Calculated properties

DFT (LDA) predicts that a sheet of InGaSSe (R3m) (4 layers) has a theoretical Eg of 0.35 eV.
DFT (LDA) predicts that a 2D slab of GeO (P4/nmm) (layer count 5) has a theoretical Eg of 0.95 eV.